First-principles data

We ran r2SCAN on BaSr3CuO5 (Cmcm) and found that its cell volume per atom is 17.0 Å3/atom.